Computed values

L12 Fe3Ga (space group Pm-3m)
functional: DFT-r2SCAN
density of states within about 0.4 eV of the Fermi level: 0.461 states/eV per atom
spin polarisation near the Fermi level: -45.45 %
shear modulus (Hill average): 60.97 GPa
Young's modulus (Hill average): 163.4 GPa
elastic constant C11: 194.2 GPa
elastic constant C12: 158.6 GPa

Sr3Zn2Sn4 (space group C2/m, #12)
functional: DFT-PBEsol
density of states within about 0.4 eV of the Fermi level: 0.282 states/eV per atom

BaAu2GaAl (space group Cmme)
functional: HSE12s
density of states within about 0.4 eV of the Fermi level: 0.488 states/eV per atom

Ga3S4 (space group I4_1/amd, #141)
functional: WC+SOC
density of states within about 0.4 eV of the Fermi level: 0.267 states/eV per atom

Ag15InSn4 (space group P4/mmm, #123), point defect Sn_Ag^0 (site 4 of 6), supercell of 40 atoms
functional: DFT-PBEsol
remark: doubtful
density of states within about 0.4 eV of the Fermi level: 0.335 states/eV per atom

Ta3Bi2S6 (space group P6_3/mcm, #193), point defect He_i^0, supercell of 44 atoms
functional: DFT-HSE06
density of states within about 0.4 eV of the Fermi level: 0.302 states/eV per atom

Co2NiCu (space group P3m1)
functional: DFT-PBEsol
density of states within about 0.4 eV of the Fermi level: 0.894 states/eV per atom
spin polarisation near the Fermi level: -51.13 %
largest spin moment on one atom: 1.657 μB

Ni2Au2In (space group C2/c, #15), point defect Sn_In, 1/6 substitution
functional: vdW-DF2
density of states within about 0.4 eV of the Fermi level: 0.618 states/eV per atom

TiAlN (space group I-4m2, #119), point defect Ti_Al^0, supercell of 30 atoms
functional: DFT-r2SCAN
remark: doubtful: the average over energy may be far from the value at the Fermi level itself, and can even change the other way
density of states within about 0.4 eV of the Fermi level: 0.491 states/eV per atom

Cu2I3 (space group Cc, #9), point defect Ag_Cu (site 2 of 2), 1/12 substitution
functional: GFN1-xTB (tight binding)
density of states within about 0.4 eV of the Fermi level: 1.606 states/eV per atom

A15 Nb3Sn (space group Pm-3n), Sb substituting for Sn, 1 in 8
functional: DFT-PBEsol
density of states within about 0.4 eV of the Fermi level: 1.134 states/eV per atom

ordered Ag3In0.5Al0.5 (space group P4/mmm, #123), point defect Pb_Ag (next to 8 Ag, 2 Al and 2 In), 1/24 substitution
functional: HISS
density of states within about 0.4 eV of the Fermi level: 0.239 states/eV per atom